Computed values

At the DD-PBE0 on HSE06 geometries level, N_O in alpha-quartz SiO2 [P3221, trigonal] (charge +1, spin 1, about C1 symmetry, nucleus: N with 2 Si at 1.80 to 1.81 Å, part of the defect and with the most spin) (remark: HSE06, which gave the structure, may spread the hole too far) shows a ¹⁴N Fermi contact hyperfine constant of 32.6 MHz, an axial part b of the ¹⁴N hyperfine interaction (A∥ = a_iso + 2b) of -22.5 MHz, a CQ(¹⁴N) of -4.76 MHz and a spin-up minus spin-down electron count in the atom's Voronoi cell of 1.825 electrons.
At the DD-PBE0 on HSE06 geometries level, Sb_N in β-Si3N4 [P63/m, hexagonal] (charge -1, spin 1/2, on the N site with 3 Si at a mean 1.74 Å, about Cs symmetry, nucleus: N with 3 Si at 1.76 to 1.77 Å, 2.36 Å from the atom with the most spin) (remark: this charge is never the stable one) shows a ¹⁴N Fermi contact hyperfine constant of 5.77 MHz, an axial part b of the ¹⁴N hyperfine interaction (A∥ = a_iso + 2b) of 1.54 MHz, a CQ(¹⁴N) of -1.56 MHz and a spin-up minus spin-down electron count in the atom's Voronoi cell of 0.043 electrons.
According to PBEsol on HSE06 geometries, a vacancy of Ga next to interstitial H in wurtzite GaN [P63mc] (charge 0, spin 1, about Cs symmetry, nucleus: N with 3 Ga at 1.88 to 1.89 Å, 3.41 Å from the atom with the most spin) has a ¹⁴N Fermi contact hyperfine constant of 11.0 MHz, an axial part b of the ¹⁴N hyperfine interaction (A∥ = a_iso + 2b) of 5.71 MHz, a CQ(¹⁴N) of -0.32 MHz and a spin-up minus spin-down electron count in the atom's Voronoi cell of 0.260 electrons.
At the r²SCAN on HSE06 geometries level, O on N's site in wurtzite AlN [P63mc] (charge 0, spin 1/2, about Cs symmetry, nucleus: N with 4 Al at 1.87 to 1.89 Å, 1.89 Å from the atom with the most spin, mean of 4 alike) (remark: this charge is never the stable one; in a test radical the isotropic part was over 25% off the all-electron value) shows a ¹⁴N Fermi contact hyperfine constant of 33.4 MHz and an axial part b of the ¹⁴N hyperfine interaction (A∥ = a_iso + 2b) of 1.84 MHz.
According to PBEsol on HSE06 geometries, v_Si in Si2N2O [Cmc21, orthorhombic] (charge -1, spin 1/2, about C1 symmetry, nucleus: N with 2 Si at 1.71 Å, with the most spin) (remark: this charge is never the stable one) has a ¹⁴N Fermi contact hyperfine constant of 20.9 MHz, an axial part b of the ¹⁴N hyperfine interaction (A∥ = a_iso + 2b) of 31.7 MHz, a CQ(¹⁴N) of 4.15 MHz and a spin-up minus spin-down electron count in the atom's Voronoi cell of 0.697 electrons.
At the hybrid DFT (HSE06) level, the v_N-v_B associate in hexagonal BN (at the measured lattice, charge -1, spin 1/2, about C2v symmetry, nucleus: N with 3 B at 1.43 to 1.47 Å, 2.49 Å from the atom with the most spin, mean of 2 alike) shows a ¹⁴N Fermi contact hyperfine constant of 7.04 MHz, an axial part b of the ¹⁴N hyperfine interaction (A∥ = a_iso + 2b) of 1.13 MHz, a CQ(¹⁴N) of -0.05 MHz, a spin-up minus spin-down electron count in the atom's Voronoi cell of 0.017 electrons, an integrated s spin density inside the atomic PAW sphere of 0.003 electrons and a PAW-sphere p spin population of the atom of 0.013 electrons.